Computed values

r²SCAN predicts that ZrGe2N4 in #91 has a ρ_calc of 6.19 g/cc, an energy relative to competing phases of 249 meV atom⁻¹ and a cohesive energy of 5.12 eV atom⁻¹.
r2SCAN+U gives Fe3InRh2O9 in R-3c a ρ_calc of 6.31 g/cc and an energy relative to competing phases of 28 meV atom⁻¹.
r²SCAN predicts that D024 ZrPt3 in #194 has a ρ_calc of 17.25 g/cc, an energy relative to competing phases of -140 meV atom⁻¹, a cohesive energy of 6.80 eV atom⁻¹ and a DOS(E_F) of 0.11 per eV per atom.
r²SCAN predicts that Bi2O3 (bismuth oxide) in #114 has a ρ_calc of 8.91 g/cc, an energy relative to competing phases of 8 meV atom⁻¹ and a cohesive energy of 3.89 eV atom⁻¹. When it is measured, the density is 9.17 g/cm³ (β, metastable phase). When Bi2O3 (P21/c) is measured, the cohesive energy is 1735.6 kJ/mol (298 K, enthalpy of atomisation at 298.15 K).
r²SCAN predicts that TiGeO4 in Cmmm has a ρ_calc of 5.17 g/cc, an energy relative to competing phases of 15 meV atom⁻¹ and a cohesive energy of 5.88 eV atom⁻¹.
r2SCAN+rVV10 gives Cu3AgPO2 in #1 a ρ_calc of 6.60 g/cc, an energy relative to competing phases of 90 meV atom⁻¹, a cohesive energy of 4.33 eV atom⁻¹ and a DOS(E_F) of 0.16 per eV per atom.
r2SCAN+rVV10 gives CuGaMoO5 in Pca21 a ρ_calc of 5.82 g/cc, an energy relative to competing phases of 38 meV atom⁻¹ and a cohesive energy of 5.23 eV atom⁻¹.
r²SCAN predicts that Sc2Ti2N3 in #12 has a ρ_calc of 4.50 g/cc, an energy relative to competing phases of 41 meV atom⁻¹, a cohesive energy of 6.37 eV atom⁻¹ and a DOS(E_F) of 0.38 per eV per atom.
r2SCAN+rVV10 predicts that LaBiZnO4 in #15 has a ρ_calc of 7.14 g/cc, an energy relative to competing phases of 90 meV atom⁻¹ and a cohesive energy of 5.07 eV atom⁻¹.
r2SCAN+rVV10 gives HfHO in #115 a ρ_calc of 11.04 g/cc, an energy relative to competing phases of 66 meV atom⁻¹, a cohesive energy of 6.10 eV atom⁻¹ and a DOS(E_F) of 0.14 per eV per atom.
r2SCAN+U predicts that MnO (manganese(II) oxide) in #194 has a ρ_calc of 5.36 g/cc and an energy relative to competing phases of 38 meV atom⁻¹. When MnO (rock salt, Fm-3m) is measured, the density is 5.365 g/cm³ (298 K, X-ray).
r²SCAN gives HgF2 (mercuric fluoride) in #64 a ρ_calc of 8.64 g/cc and a cohesive energy of 2.31 eV atom⁻¹. Experiment gives HgF2 (Fm-3m) a cohesive energy of 2.25 eV per atom (heats of formation).
r2SCAN+rVV10 predicts that PtSe in #131 (treated as non-magnetic) has a ρ_calc of 10.66 g/cc and a cohesive energy of 4.75 eV atom⁻¹.
r2SCAN+rVV10 gives Ti2VTeSe4 in #2 a ρ_calc of 5.61 g/cc, an energy relative to competing phases of 13 meV atom⁻¹, a cohesive energy of 4.67 eV atom⁻¹ and a DOS(E_F) of 0.08 per eV per atom.
r²SCAN predicts that TaVFe4 in #216 has a ρ_calc of 9.78 g/cc, an energy relative to competing phases of 100 meV atom⁻¹, a cohesive energy of 5.23 eV atom⁻¹ and a DOS(E_F) of 0.89 per eV per atom.
r2SCAN+rVV10 predicts that Cs3Rb(O2)3 in #167 has a ρ_calc of 4.45 g/cc, an energy relative to competing phases of 21 meV atom⁻¹, a cohesive energy of 3.08 eV atom⁻¹ and a DOS(E_F) of 0.91 per eV per atom.
HSE gives Lu6MgSnO12 in R-3 a ρ_calc of 8.52 g/cc and an energy relative to competing phases of 50 meV atom⁻¹.
r2SCAN+rVV10 gives BiSbF in #2 a ρ_calc of 7.90 g/cc, an energy relative to competing phases of 53 meV atom⁻¹, a cohesive energy of 3.22 eV atom⁻¹ and a DOS(E_F) of 0.09 per eV per atom.
r2SCAN+rVV10 predicts that CdBr2Cl3 in #1 (treated as non-magnetic) has a ρ_calc of 3.75 g/cc and a cohesive energy of 2.09 eV atom⁻¹.
r2SCAN+U predicts that Cu3NiO6 in #12 has a ρ_calc of 5.49 g/cc and an energy relative to competing phases of 82 meV atom⁻¹.
r2SCAN+rVV10 gives Ti3Nb3CdGa in #146 a ρ_calc of 7.30 g/cc, an energy relative to competing phases of 100 meV atom⁻¹, a cohesive energy of 5.04 eV atom⁻¹ and a DOS(E_F) of 1.18 per eV per atom.
r2SCAN+rVV10 gives Au2WSiTe5 in #2 a ρ_calc of 8.55 g/cc, an energy relative to competing phases of 99 meV atom⁻¹, a cohesive energy of 3.73 eV atom⁻¹ and a DOS(E_F) of 0.22 per eV per atom.
r²SCAN gives Al2Ge in #51 a ρ_calc of 3.83 g/cc, an energy relative to competing phases of 19 meV atom⁻¹, a cohesive energy of 3.67 eV atom⁻¹ and a DOS(E_F) of 0.27 per eV per atom.
r²SCAN gives La3Rh2Pt in #62 a ρ_calc of 9.34 g/cc, an energy relative to competing phases of 34 meV atom⁻¹, a cohesive energy of 5.66 eV atom⁻¹ and a DOS(E_F) of 0.56 per eV per atom.
r2SCAN+rVV10 gives SeO in C2 a ρ_calc of 4.36 g/cc, an energy relative to competing phases of 168 meV atom⁻¹ and a cohesive energy of 3.17 eV atom⁻¹.
r2SCAN+U predicts that WMoO6 in P21/c has a ρ_calc of 5.87 g/cc and an energy relative to competing phases of 3 meV atom⁻¹.
r²SCAN gives YSc2Ge in #63 a ρ_calc of 4.32 g/cc, an energy relative to competing phases of 37 meV atom⁻¹, a cohesive energy of 4.62 eV atom⁻¹ and a DOS(E_F) of 0.59 per eV per atom.
r²SCAN predicts that EuNi3N3 in #25 has a ρ_calc of 5.61 g/cc, an energy relative to competing phases of 54 meV atom⁻¹, a cohesive energy of 4.66 eV atom⁻¹ and a DOS(E_F) of 0.67 per eV per atom.
r²SCAN predicts that TaMo2C2 in #60 has a ρ_calc of 11.05 g/cc, an energy relative to competing phases of 32 meV atom⁻¹, a cohesive energy of 7.21 eV atom⁻¹ and a DOS(E_F) of 0.41 per eV per atom.
r2SCAN+U gives MnFeO3 in Cc a ρ_calc of 5.16 g/cc and an energy relative to competing phases of 32 meV atom⁻¹. Measurements on MnFeO3 (bixbyite, Ia-3) find a density of 4.945 g/cm³.
r²SCAN predicts that NiIn4C2 in #147 has a ρ_calc of 6.68 g/cc, an energy relative to competing phases of 29 meV atom⁻¹, a cohesive energy of 4.27 eV atom⁻¹ and a DOS(E_F) of 0.26 per eV per atom.
r²SCAN gives YMnC2 in Pnma a ρ_calc of 5.82 g/cc, an energy relative to competing phases of 237 meV atom⁻¹, a cohesive energy of 5.77 eV atom⁻¹ and a DOS(E_F) of 0.26 per eV per atom.